Computed values

Task: estimate the r²SCAN+D3(BJ) result for InSeBr [P3m1].
Answer: heat of formation -0.93 eV atom⁻¹

Task: estimate the DFT-r2SCAN result for Ir₂Co₄PtGeSi₄ [I4mm, no. 107] (remark: doubtful: it includes the strain energy of another functional's geometry).
Answer: heat of formation -0.32 eV atom⁻¹

Q: What does DFT-HSE06 give for Ga₂Sc₄N₃P₃ [P3m1, no. 156]?
A: The heat of formation is -0.98 eV atom⁻¹.

Task: estimate the DFT-HSE06 result for Cs₂YBiS₄ [P2/m, no. 10].
Answer: heat of formation -1.41 eV atom⁻¹

Task: estimate the DFT-r2SCAN result for CuAl2PSe2 [I-4m2].
Answer: heat of formation -0.74 eV atom⁻¹

Q: What does DFT-HSE06 give for SiAs2O7 [P63/m]?
A: The heat of formation is -1.65 eV atom⁻¹.

Q: What does PET-OMat-S (machine-learned potential) give for PtCo3 [Imm2]?
A: The heat of formation is -0.04 eV atom⁻¹.

Q: What does DFT (LDA) give for Ca2IrPtO6 [P-3m1] (remark: doubtful: it includes the strain energy of another functional's geometry)?
A: The heat of formation is -1.77 eV atom⁻¹.

Task: estimate the DFT-r2SCAN result for BaCa₂CuSnSiO₈ [P3, no. 143].
Answer: heat of formation -2.47 eV atom⁻¹

Q: What does r²SCAN+SOC give for Pb₄S₃ [R-3m, no. 166] (remark: doubtful: it includes the strain energy of another functional's geometry)?
A: The heat of formation is -0.36 eV atom⁻¹.

Task: estimate the DFT-PBEsol result for La₄PdPtN₄ [Cmmm, no. 65].
Answer: heat of formation -1.33 eV atom⁻¹

Task: estimate the MACE-MPA-0 (machine-learned potential) result for La₂TiGeO₇ [Cmc2₁, no. 36].
Answer: heat of formation -3.09 eV atom⁻¹

Task: estimate the DFT-PBEsol result for WNi₄Al [F-43m, no. 216].
Answer: heat of formation -0.11 eV atom⁻¹

Task: estimate the DFT-HSE06 result for ordered LuTe₀.₅S₀.₅ [R-3m, no. 166].
Answer: heat of formation -1.66 eV atom⁻¹

Q: What does MS-B86bl give for Ba3WN3 [Cmcm] (remark: doubtful: it includes the strain energy of another functional's geometry)?
A: The heat of formation is -0.61 eV atom⁻¹.

Q: What does WC give for Ag3TlTiS4 [P-43m] (remark: doubtful: it includes the strain energy of another functional's geometry)?
A: The heat of formation is -0.54 eV atom⁻¹.

Q: What does BEEF-vdW give for In₂GaSb₃ [C2/c, no. 15] (remark: doubtful: it includes the strain energy of another functional's geometry)?
A: The heat of formation is 0.08 eV atom⁻¹.

Q: What does PET-OMAD-S (machine-learned potential) give for CsRbBi₃ [Fmmm, no. 69]?
A: The heat of formation is -0.30 eV atom⁻¹.

Q: What does rVV10 give for C6H17AsN2O5 [P-1] (remark: doubtful: the cell isn't fully relaxed)?
A: The heat of formation is -0.48 eV atom⁻¹.

Task: estimate the DFT-r2SCAN result for Au₂Mg [P6₃/mmc, no. 194].
Answer: heat of formation -0.47 eV atom⁻¹

Task: estimate the SevenNet-0 (machine-learned potential) result for TiCoNiCu [Pmmm, no. 47].
Answer: heat of formation -0.24 eV atom⁻¹

Q: What does LAK give for SnTiO₃ [R-3c, no. 167] (remark: doubtful: it includes the strain energy of another functional's geometry)?
A: The heat of formation is -2.43 eV atom⁻¹.

Q: What does DFT-r2SCAN give for ZnGaAlSe₃Te [P1, no. 1]?
A: The heat of formation is -0.78 eV atom⁻¹.

Q: What does DFT-PBEsol give for ordered Sc₀.₆Ga₀.₄N [I-4m2, no. 119]?
A: The heat of formation is -1.24 eV atom⁻¹.

Q: What does MACE-MPA-0 (machine-learned potential) give for Zr₃Pd₃Al₂Ga [Amm2, no. 38] (remark: doubtful: it relaxed to a cell whose proportions differ from the given one's by over 8%)?
A: The heat of formation is -0.76 eV atom⁻¹.

Q: What does DFT (LDA) give for Sc₂CF₂ [R-3m, no. 166] (remark: doubtful: it includes the strain energy of another functional's geometry)?
A: The heat of formation is -2.70 eV atom⁻¹.

Task: estimate the DFT-PBEsol result for yavapaiite-type BaZrP₂O₈.
Answer: heat of formation -2.95 eV atom⁻¹

Q: What does DFT-PBEsol give for Al3In2N5 [Immm]?
A: The heat of formation is -0.54 eV atom⁻¹.

Q: What does DFT (LDA) give for CaCu₂In [R-3m, no. 166]?
A: The heat of formation is -0.20 eV atom⁻¹.

Q: What does PET-OMAD-S (machine-learned potential) give for K₃Nb₂S₁₁ [C2/c, no. 15]?
A: The heat of formation is -0.88 eV atom⁻¹.

Task: estimate the DFT-r2SCAN result for ordered Mg₀.₅Hg₀.₅Te [Amm2, no. 38].
Answer: heat of formation -0.61 eV atom⁻¹

Q: What does rVV10 give for C₆Cl₄F₈N₂O₆ [P-1, no. 2]?
A: The heat of formation is -0.81 eV atom⁻¹.